VIr₄Ga₃ in No. 139; r2SCAN; bulk modulus of elasticity 253 GPa
CaZr4Pd5 in P4/mmm; r2SCAN; ⟨q_Bader⟩(Ca) 1.35 e; ⟨q_Bader⟩(Zr) 1.53 e; ⟨q_Bader⟩(Pd) -1.49 e
ordered Zr₀.₅Ti₀.₅Ga₃ in No. 123; r2SCAN; interband part of Im ε(ω) at a photon energy of 0.5 eV 65; interband part of Im ε(ω) at a photon energy of 0.75 eV 43; interband part of Im ε(ω) at a photon energy of 1 eV 36; interband part of Im ε(ω) at a photon energy of 1.25 eV 24; interband part of Im ε(ω) at a photon energy of 1.5 eV 17; interband part of Im ε(ω) at a photon energy of 2 eV 18
NbRuRhIr in No. 47; r2SCAN; number of electrons in occupied 5d states per Ir atom 7.8; band center ε_5d − EF of occupied Ir states -3.32 eV